DFT results

Within B2GP-PLYP-D3(BJ)//ωB97X-D3(BJ), the gas-phase dissociative electron attachment e⁻ + WS → W⁻ + S (remark: not checked against measurements; includes a large, rough spin-orbit shift; a ground state's spin is unsure; spin-contaminated) is found to have a thermochemical threshold energy at 0 K of 4.35 eV.
Within HSE06, MnP-type platinum monogermanide (No. 62) (r2SCAN-optimized geometry with lattice parameters b < a < c) is found to have a mean Fermi velocity of 9.11 ×10⁵ m/s.
Within optB88-vdW//rev-vdW-DF2, the elementary step CHCHC(CCH)CHC* + * → CHCC(CH)CHC* + CH* on Ru(101̄5) (remark: the same calculation in rev-vdW-DF2 missed its lab check) is found to have an activation barrier from the adsorbed reactant of 1.28 eV.
An O atom (bonded to 3 Ga at 1.85 to 1.93 Å) in Ga₂O₃ (amorphous) (no defects, quench #4) was studied in r2SCAN with semicore states (remark: such values missed their lab check; a learned potential made the glass), where its quadrupole coupling C_Q of ¹⁷O equals 4.42 MHz.
Within rev-vdW-DF2 with HSE06 band edges, Mgᵢ in molybdenite (molybdenum disulphide) (No. 194) (atoms exchanged with reservoirs of the pure elements) (remark: a lower state may be missing; not checked against measurements) is found to have a formation energy with Fermi level in mid gap of -0.01 eV and a most stable charge with Fermi level in mid gap of 2 e.
Mo_3 on bare Si(100)-p(2×2) with tilted (buckled) dimers (most favorable adsorption geometry found, cluster unreacted with the surface) was studied in rev-vdW-DF2 (remark: the same calculation in r2SCAN+rVV10 missed its lab check; may include a change of the surface itself; an atom lies within the surface; rests on an intact structure that is metastable against reacting with the surface), where its binding energy per atom against isolated adatoms (positive if bound) equals 0.34 eV, its energy to detach one atom as an isolated adatom equals 0.77 eV, its energy per atom relative to the bulk metal equals 1.44 eV and its binding energy per atom against free atoms (positive if bound) equals 5.32 eV.
Within r2SCAN, Sbᵢ in wurtzite aluminum nitride (No. 186) (most stable configuration on the diffusion path) (remark: depends on the cell's size; a rival form or path lies close; not checked against measurements) is found to have a relaxation volume (charge -1, Fermi level at the valence band top) of 29.5 Å³ and a relaxation volume (charge -1, Fermi level at the conduction band bottom) of 22.8 Å³.
Within PBE0-D3(BJ)//ωB97X-D3(BJ), F-atom loss on electron ionization of gaseous MoF₂Cl₂ (products: MoFCl₂⁺ + F + 2 e⁻) (remark: not checked against measurements) is found to have a thermochemical threshold energy at 0 K of 13.61 eV.
Within RPBE on r2SCAN geometries, W_Ti in pentatitanium trisilicide (No. 193) (lowest-energy inequivalent site) (remark: not checked against measurements) is found to have a solution energy (against bulk W and bulk Ti) of 0.49 eV.
Within rev-vdW-DF2, CH3CH2CH2C adsorbed on Al/Rh-terminated RhAl(110) is found to have a shortest bond from adsorbate C to surface Rh of 1.96 Å and a longest C-C bond length within the adsorbate of 1.54 Å.
the gas-phase reaction MoCl5 + Si(O)(OSiH3)2 → Mo(OSiCl(OSiH3)2)Cl4 (second reactant: a molecular model of a silanone, which is an Si=O; surface modeled: silica) was studied in ωB97X-D3(BJ), where its Mo-Cl distance (broken bond, in the product) equals 4.67 Å, its Mo-Cl Mayer bond order (broken bond, in the product) equals 0.00, its Mo-O distance (new bond in the product) equals 1.77 Å, its Mo-O Mayer bond order (new bond in the product) equals 1.13, its Si-Cl distance (new bond in the product) equals 2.01 Å and its Si-Cl Mayer bond order (new bond in the product) equals 1.30.
Within DD-r2SCAN, Bi_Si in beta-silicon nitride (overall spin moment 1 μB when the defect charge is 0, 0 μB when it is -1, metastable arrangement when it is 0) (remark: it has rearranged away from the named sites; one charge is never the lowest (negative U); such values missed their lab check) is found to have a vertical emission energy if radiative (electron capture at charge 0) of 3.57 eV, a vertical photoionization energy (electron release from charge -1) of 5.53 eV, a vertical emission energy if radiative (hole capture at charge -1) of 1.42 eV and a vertical photoionization energy (hole release from charge 0) of 3.38 eV.
Ni(C₂H₄NO₂)(H₂O)₄+ + C₂H₄NO₂- = Ni(C₂H₄NO₂)₂(H₂O)₂ + 2 H₂O (in aqueous solution) (ligand, in any protonation state: glycinate) was studied in r2SCAN-D4/SMD//B3LYP-D4 with no outer waters (remark: the same calculation in ωB97M-V/SMD missed its lab check; the method's mean absolute error on like measurements is 8.8 log units), where its log10 of the binding constant at 25 °C equals 11.1.
Within LDA, monoclinic Hf₀.₅Zr₀.₅O₂ (P21/c) alloyed with Ge at 3.12% of the metal sites (relaxed lattice parameters and positions (zero stress), one Zr₁₆Hf₁₅GeO₆₄ SQS, no configurational averaging) (remark: not checked against measurements) is found to have a mean optical permittivity of 5.14.
The reaction BH2* → BH* + H* (decomposition of an adsorbed fragment; the group's H moves to a surface Si atom that is three or more bonds from its site, and its B atom bonds to a surface Si atom that is two bonds from its site) at the two atoms of one dimer (Si-BH2 and Si-H) on otherwise pristine Si(001)-2×1 surface except for one P atom located just underneath the site (A = 2.36 nm² per surface cell) was studied in transition-state theory on HSE06-D3(BJ)//r2SCAN+rVV10 (remark: r2SCAN+rVV10 missed its lab check on barriers; its electronic state is in doubt; the surface rearranged as it relaxed), where its log10 of the rate constant of crossing the barrier in s⁻¹ (400 °C) equals 3.1, its log10 of the rate constant of crossing the barrier in s⁻¹ (600 °C) equals 5.4, its log10 of the rate constant of crossing the barrier in s⁻¹ (800 °C) equals 6.8 and its log10 of the rate constant of crossing the barrier in s⁻¹ (1000 °C) equals 7.8.
LuCu₂ (No. 74) (r2SCAN-relaxed structure, a < b < c) was studied in PBEsol, where its mean Fermi velocity equals 5.82 ×10⁵ m/s.
gaseous InMe(NHtBu) (name: (tert-butylamido)(methyl)indium) was studied in ωB97M-V without VV10//ωB97X-D3(BJ), where its dipole moment equals 0.26 D.
the first intermediate in the aqueous cleavage of the Si-O bond of Si(CH(CH3)2)(OH)2-OSiH3 (a cluster model of a low-k film or a silane's monolayer) by HF with H3O⁺ (3 further explicit waters, etchant at 1 mol/L, its parts already together, associative path; at this point: adduct) was studied in B3LYP-D4/C-PCM, where its Si-O distance (bond to the leaving group) equals 1.654 Å, its Si-F distance (new bond) equals 1.708 Å and its angle between the new bond and the bond to the leaving group equals 94 degrees.
Within LDA, Pca2₁ HfO₂ with an uncompensated oxygen-vacancy concentration of 1.56% of the O sublattice ((111) film at 0% biaxial strain, Hf32O63 cell, uniform polarization reversal through the tetragonal structure) (remark: not checked against measurements) is found to have a switching barrier of 78.1 meV per formula unit, an energy of the reversed state relative to the start, with the dopants left in place of 0.1 meV per formula unit and a spontaneous polarization (half the charge switched along c) of 57.6 μC/cm².
Mo_Al in zinc-blende aluminum arsenide (1 × 10^20 defects per cm^3, each with charge +1 and 2 unpaired electrons, no phonon scattering by free carriers) was studied in HSE06 (partly with r2SCAN force constants) + T-matrix and Boltzmann transport (remark: the same calculation in r2SCAN missed its lab check on dopants that give free carriers; the defect's scattering is probably a little low; leaves out scattering by the defect's spin or reorientation), where its mean phonon-defect scattering rate (0.5 THz) equals 0.024 ns⁻¹, its mean phonon-defect scattering rate (1 THz) equals 0.47 ns⁻¹, its mean phonon-defect scattering rate (1.5 THz) equals 3.9 ns⁻¹, its mean phonon-defect scattering rate (2 THz) equals 51 ns⁻¹, its mean phonon-defect scattering rate (3 THz) equals 59 ns⁻¹ and its mean phonon-defect scattering rate (4 THz) equals 50 ns⁻¹.
Li_Zn–Hᵢ in IGZO (No. 10) (ordered cation arrangement, net magnetization 1 μB (q = +1), 0 μB (q = 0)) was studied in HISS, where its mass-weighted displacement ΔQ between the charge states (+1/0) equals 2.92 amu^½ Å and its largest displacement of an atom between the charge states (+1/0) equals 0.16 Å.
the gas-phase reaction AlH2(MeCp) → AlH(MeCp) + H was studied in CCSD(T)//PBE0-D3(BJ) (remark: not checked against measurements), where its reaction enthalpy at 298 K equals 336.4 kJ/mol.
Within rev-vdW-DF2, surface fragment Al(Me-amd)I2 on the Al/Ir-terminated (110) face of IrAl (Me-amd: N,N'-dimethylacetamidinate) (remark: an adsorbate has partly split; some starts fell apart, so it may be short-lived) is found to have a shortest bond from adsorbate Al to surface Ir of 2.38 Å, a shortest bond from adsorbate Al to surface Al of 2.94 Å, a shortest bond from adsorbate N to surface Al of 2.01 Å, a shortest bond from adsorbate N to surface Ir of 2.28 Å, a shortest bond from adsorbate I to surface Ir of 2.81 Å and a shortest bond from adsorbate I to surface Al of 3.08 Å.
Within LAK on r2SCAN geometries, a Zn atom (bonded to 5 O; to 4 O without the defect; 3.79 Å from the defect) at an O vacancy (charge 0; the missing O was bonded to 3 In and 1 Zn; nearest metals Zn at 1.7 Å, In at 2.1 Å, In at 2.1 Å, In at 2.6 Å and In at 3.5 Å) in amorphous multicomponent oxide with In, Ga and Zn cations in a mole ratio of 2:1:1 (remark: such values missed their lab check; a learned potential made the glass) is found to have a quadrupole coupling C_Q of ⁶⁷Zn of 17.6 MHz.